Simulation summary

When Ruddlesden-Popper MoSr2O4 is calculated with GGA-PBEsol, the V/N is 13.8 Å³ per atom.
When the Mn-Fe-Co compound MnFe2Co in No. 166 (+2% uniaxial strain along [11-20]) is calculated with MEAM (force field), the energy difference ΔE with respect to the unstrained lattice is 1.999 meV per atom and the uniaxial stress (tension positive) is 2.595 GPa.
We ran GGA-PBE on hexagonal cadmium(II) selenide (-1% uniaxial strain along [0001]) and found that its energy difference ΔE with respect to the unstrained lattice is 0.518 meV per atom and its uniaxial stress (tension positive) is -0.536 GPa.
We ran GGA-PBEsol on ZnCdGeO4 in No. 74 and found that its V/N is 11.6 Å³ per atom.
We ran GGA-PBEsol on zinc-blende aluminum monophosphide and found that its average electron effective mass is 0.32 m_e.
When PtIrGeSi in Pmn21 is calculated with GGA-PBEsol, the a is 3.599 Å, the unit cell dimension b is 5.501 Å, the length of lattice vector c is 6.095 Å, the calculated density is 13.43 g/cm3, the ⟨dNN⟩ is 2.437 Å and the d_min(Pt–first shell) is 2.452 Å.
We ran PET-OMAD-S (machine-learned potential) on Al2PSb in No. 123 and found that its V/N is 19.6 Å³ per atom.
When the indium sodium oxide InNaO in No. 123 is calculated with GGA-PBE, the heat of formation is -0.93 eV/atom.
When the cesium gold copper oxide Cs6AuCuO2 in No. 187 (-1% biaxial strain in the (0001) plane) is calculated with GGA-PBEsol, the computed energy band gap is 1.55 eV.
We ran GGA-PBEsol on the Ba-Al compound BaAl4 in No. 139 (at 2 GPa) and found that its dilatation ΔV/V is -3.367 %.
We ran PBE0@PBE on the sodium tantalum niobium oxide Na2TaNbO6 in No. 123 and found that its computed minimum direct band gap is 4.399 eV.
We ran r²SCAN on the Cd-Y-Pd compound CdYPd in No. 189 (remark: doubtful: it includes the strain energy of another functional's geometry) and found that its heat of formation is -0.73 eV/atom.
When the hafnium tin oxide HfSnO4 in No. 65 (-0.5% biaxial strain in the (001) plane) is calculated with PET-OMat-S (machine-learned potential), the V/N is 12.6 Å³ per atom.
When the Sr-Yb-Mg-Bi compound SrYbMg4Bi4 in No. 12 is calculated with SevenNet-0 (machine-learned potential), the heat of formation is -0.55 eV/atom.
We ran LDA on WVS3Se in No. 156 and found that its density of states within about 0.2 eV of the Fermi energy is 0.430 states/eV per atom, its spin polarisation in the vicinity of the Fermi level is -31.59 % and its max. atomic spin moment ms is 0.608 μB.
When a nanosheet of tantalum molybdenum selenide TaMoSe4 (-2% uniaxial strain in its plane, at right angles to a shortest lattice vector) is calculated with LDA (VWN), the density of states within about 0.2 eV of the Fermi energy is 0.584 states/eV per atom.